copper gallium aluminum oxide (Cu2GaAlO4) in P-3m1, +2% biaxial strain in the (0001) plane
functional: DFT-LDA
electron effective mass: 0.53 m_e

strontium magnesium niobium oxide (Sr3MgNb2O9) in P-3m1, +1% uniaxial strain along [11-20], other dimensions held
functional: DFT (PBE)
electron effective mass: 0.71 m_e

potassium scandium zirconium oxide (KScZr2O6) in Amm2
functional: TPSS
electron effective mass: 1.55 m_e

tin tungsten oxide (SnWO5) in Cm, at 2.5 GPa
functional: DFT (PBEsol)
electron effective mass: 1.78 m_e